Simulation summary

Formula, System, Method, Remark, Result
gaseous Si(vinyl), name: vinylsilicon, G0W0@ωB97X-D3(BJ)//ωB97X-D3(BJ), not checked against measurements, "BE of occupied level 7 (levels counted from the highest, degeneracies grouped) 15.0 eV; BE of occupied level 8 (levels counted from the highest, degeneracies grouped) 16.2 eV; BE of occupied level 9 (levels counted from the highest, degeneracies grouped) 19.4 eV; BE of occupied level 10 (levels counted from the highest, degeneracies grouped) 24.2 eV"
gaseous Ag(O2CH), name: (formato)silver, G0W0@ωB97X-D3(BJ)//ωB97X-D3(BJ), not checked against measurements, "BE of occupied level 7 (levels counted from the highest, degeneracies grouped) 15.2 eV; BE of occupied level 8 (levels counted from the highest, degeneracies grouped) 15.9 eV; BE of occupied level 9 (levels counted from the highest, degeneracies grouped) 19.1 eV; BE of occupied level 10 (levels counted from the highest, degeneracies grouped) 29.4 eV; BE of occupied level 11 (levels counted from the highest, degeneracies grouped) 32.2 eV"
gaseous Ru(CO)2(PF3), name: dicarbonyl(trifluorophosphine)ruthenium, G0W0@ωB97X-D3(BJ)//ωB97X-D3(BJ), not checked against measurements, "BE of occupied level 7 (levels counted from the highest, degeneracies grouped) 15.8 eV; BE of occupied level 8 (levels counted from the highest, degeneracies grouped) 15.9 eV; BE of occupied level 9 (levels counted from the highest, degeneracies grouped) 15.9 eV; BE of occupied level 10 (levels counted from the highest, degeneracies grouped) 16.2 eV; BE of occupied level 11 (levels counted from the highest, degeneracies grouped) 17.3 eV; BE of occupied level 12 (levels counted from the highest, degeneracies grouped) 18.5 eV"
gaseous SiMe2(nPr), name: dimethyl(propyl)silicon, G0W0@ωB97X-D3(BJ)//ωB97X-D3(BJ), not checked against measurements, "BE of occupied level 7 (levels counted from the highest, degeneracies grouped) 13.8 eV; BE of occupied level 8 (levels counted from the highest, degeneracies grouped) 14.3 eV; BE of occupied level 9 (levels counted from the highest, degeneracies grouped) 14.7 eV; BE of occupied level 10 (levels counted from the highest, degeneracies grouped) 15.2 eV; BE of occupied level 11 (levels counted from the highest, degeneracies grouped) 16.0 eV; BE of occupied level 12 (levels counted from the highest, degeneracies grouped) 19.4 eV"
gaseous FeCpMe(CO), name: carbonyl(cyclopentadienyl)(methyl)iron, G0W0@ωB97X-D3(BJ)//ωB97X-D3(BJ), not checked against measurements, "BE of occupied level 7 (levels counted from the highest, degeneracies grouped) 9.2 eV; BE of occupied level 8 (levels counted from the highest, degeneracies grouped) 9.3 eV; BE of occupied level 9 (levels counted from the highest, degeneracies grouped) 9.4 eV; BE of occupied level 10 (levels counted from the highest, degeneracies grouped) 9.5 eV; BE of occupied level 11 (levels counted from the highest, degeneracies grouped) 10.2 eV; BE of occupied level 12 (levels counted from the highest, degeneracies grouped) 10.6 eV"
gaseous RuBr2, name: ruthenium dibromide, G0W0@ωB97X-D3(BJ)//ωB97X-D3(BJ), not checked against measurements, "BE of occupied level 7 (levels counted from the highest, degeneracies grouped) 11.6 eV; BE of occupied level 8 (levels counted from the highest, degeneracies grouped) 11.9 eV; BE of occupied level 9 (levels counted from the highest, degeneracies grouped) 12.7 eV; BE of occupied level 10 (levels counted from the highest, degeneracies grouped) 13.0 eV; BE of occupied level 11 (levels counted from the highest, degeneracies grouped) 13.5 eV; BE of occupied level 12 (levels counted from the highest, degeneracies grouped) 14.3 eV"
gaseous MnMe(CO)3, name: tricarbonyl(methyl)manganese, G0W0@ωB97X-D3(BJ)//ωB97X-D3(BJ), not checked against measurements; a ground state's spin is unsure, "BE of occupied level 7 (levels counted from the highest, degeneracies grouped) 15.8 eV; BE of occupied level 8 (levels counted from the highest, degeneracies grouped) 16.1 eV; BE of occupied level 9 (levels counted from the highest, degeneracies grouped) 16.5 eV; BE of occupied level 10 (levels counted from the highest, degeneracies grouped) 18.8 eV; BE of occupied level 11 (levels counted from the highest, degeneracies grouped) 19.4 eV; BE of occupied level 12 (levels counted from the highest, degeneracies grouped) 21.5 eV"
gaseous MnMe2, name: dimethylmanganese, G0W0@ωB97X-D3(BJ)//ωB97X-D3(BJ), not checked against measurements, "BE of occupied level 7 (levels counted from the highest, degeneracies grouped) 13.3 eV; BE of occupied level 8 (levels counted from the highest, degeneracies grouped) 13.3 eV; BE of occupied level 9 (levels counted from the highest, degeneracies grouped) 13.9 eV; BE of occupied level 10 (levels counted from the highest, degeneracies grouped) 21.2 eV"
gaseous Nb(O)Me2, name: dimethyloxoniobium, G0W0@ωB97X-D3(BJ)//ωB97X-D3(BJ), not checked against measurements, "BE of occupied level 7 (levels counted from the highest, degeneracies grouped) 14.0 eV; BE of occupied level 8 (levels counted from the highest, degeneracies grouped) 14.3 eV; BE of occupied level 9 (levels counted from the highest, degeneracies grouped) 21.8 eV; BE of occupied level 10 (levels counted from the highest, degeneracies grouped) 26.7 eV"
gaseous Ta(CH2Ph)Cl4, name: (benzyl)tetrachlorotantalum, G0W0@ωB97X-D3(BJ)//ωB97X-D3(BJ), not checked against measurements, "BE of occupied level 7 (levels counted from the highest, degeneracies grouped) 11.7 eV; BE of occupied level 8 (levels counted from the highest, degeneracies grouped) 12.0 eV; BE of occupied level 9 (levels counted from the highest, degeneracies grouped) 12.1 eV; BE of occupied level 10 (levels counted from the highest, degeneracies grouped) 12.5 eV; BE of occupied level 11 (levels counted from the highest, degeneracies grouped) 12.9 eV; BE of occupied level 12 (levels counted from the highest, degeneracies grouped) 13.0 eV"
gaseous Cu(acac)(N2), name: (acetylacetonato)(dinitrogen)copper, G0W0@ωB97X-D3(BJ)//ωB97X-D3(BJ), not checked against measurements, "BE of occupied level 7 (levels counted from the highest, degeneracies grouped) 10.8 eV; BE of occupied level 8 (levels counted from the highest, degeneracies grouped) 12.2 eV; BE of occupied level 9 (levels counted from the highest, degeneracies grouped) 12.8 eV; BE of occupied level 10 (levels counted from the highest, degeneracies grouped) 13.4 eV; BE of occupied level 11 (levels counted from the highest, degeneracies grouped) 13.6 eV; BE of occupied level 12 (levels counted from the highest, degeneracies grouped) 14.1 eV"
gaseous Cu(OMe)2, name: dimethoxocopper, G0W0@ωB97X-D3(BJ)//ωB97X-D3(BJ), not checked against measurements, "BE of occupied level 7 (levels counted from the highest, degeneracies grouped) 11.1 eV; BE of occupied level 8 (levels counted from the highest, degeneracies grouped) 11.6 eV; BE of occupied level 9 (levels counted from the highest, degeneracies grouped) 12.2 eV; BE of occupied level 10 (levels counted from the highest, degeneracies grouped) 12.7 eV; BE of occupied level 11 (levels counted from the highest, degeneracies grouped) 12.7 eV; BE of occupied level 12 (levels counted from the highest, degeneracies grouped) 13.1 eV"
gaseous Ti(OMe)4(OH2), name: aquatetramethoxotitanium, G0W0@ωB97X-D3(BJ)//ωB97X-D3(BJ), not checked against measurements, "BE of occupied level 7 (levels counted from the highest, degeneracies grouped) 14.5 eV; BE of occupied level 8 (levels counted from the highest, degeneracies grouped) 14.7 eV; BE of occupied level 9 (levels counted from the highest, degeneracies grouped) 15.0 eV; BE of occupied level 10 (levels counted from the highest, degeneracies grouped) 15.1 eV; BE of occupied level 11 (levels counted from the highest, degeneracies grouped) 15.2 eV; BE of occupied level 12 (levels counted from the highest, degeneracies grouped) 15.5 eV"
gaseous Hf(NMe2)3(O2CH), name: tris(dimethylamido)(formato)hafnium, G0W0@ωB97X-D3(BJ)//ωB97X-D3(BJ), not checked against measurements, "BE of occupied level 7 (levels counted from the highest, degeneracies grouped) 12.8 eV; BE of occupied level 8 (levels counted from the highest, degeneracies grouped) 13.1 eV; BE of occupied level 9 (levels counted from the highest, degeneracies grouped) 13.6 eV; BE of occupied level 10 (levels counted from the highest, degeneracies grouped) 13.8 eV; BE of occupied level 11 (levels counted from the highest, degeneracies grouped) 14.7 eV; BE of occupied level 12 (levels counted from the highest, degeneracies grouped) 15.1 eV"
gaseous Al(OiPr)2, name: diisopropoxoaluminium, G0W0@ωB97X-D3(BJ)//ωB97X-D3(BJ), not checked against measurements, "BE of occupied level 7 (levels counted from the highest, degeneracies grouped) 13.5 eV; BE of occupied level 8 (levels counted from the highest, degeneracies grouped) 13.8 eV; BE of occupied level 9 (levels counted from the highest, degeneracies grouped) 13.9 eV; BE of occupied level 10 (levels counted from the highest, degeneracies grouped) 14.8 eV; BE of occupied level 11 (levels counted from the highest, degeneracies grouped) 15.5 eV; BE of occupied level 12 (levels counted from the highest, degeneracies grouped) 16.1 eV"
gaseous NCO, name: the neutral radical of the isocyanato ligand, G0W0@ωB97X-D3(BJ)//ωB97X-D3(BJ), not checked against measurements, "BE of occupied level 7 (levels counted from the highest, degeneracies grouped) 17.2 eV; BE of occupied level 8 (levels counted from the highest, degeneracies grouped) 17.8 eV; BE of occupied level 9 (levels counted from the highest, degeneracies grouped) 19.0 eV; BE of occupied level 10 (levels counted from the highest, degeneracies grouped) 19.4 eV; BE of occupied level 11 (levels counted from the highest, degeneracies grouped) 29.1 eV; BE of occupied level 12 (levels counted from the highest, degeneracies grouped) 30.1 eV"